{"compound": "LaIrSi3", "space_group": "I4mm", "method": "r²SCAN", "incompressibility [GPa]": 130}
{"compound": "C17H11NdO11", "space_group": "#2", "method": "r2SCAN+rVV10", "incompressibility [GPa]": 21}